DFT results

Formula  Symmetry  System  Method  Remark  Quadrupolar coupling constant of ⁹¹Zr [MHz]
baddeleyite (zirconium oxide)  -  Ta(Zr)–Hᵢ center, charge +1, spin 1/2, about C1 symmetry, nucleus: Zr with 7 O at 2.05 to 2.28 Å, 3.43 Å from the atom with the most spin  r2SCAN on HSE06 geometries  not checked against measurements; this charge is never the stable one  -25.0
ordered Hf₀.₅Zr₀.₅O₂  Pc  Al(Zr)–F(O) center, polar orthorhombic phase, Hf and Zr in alternate (001) planes, charge -1, spin 1/2, on the O site with 1 Hf and 2 Zr at a mean 2.11 Å, about C1 symmetry, nucleus: Zr with 7 O at 2.06 to 2.29 Å, 3.49 Å from the atom with the most spin  PBEsol on HSE06 geometries  not checked against measurements  -19.2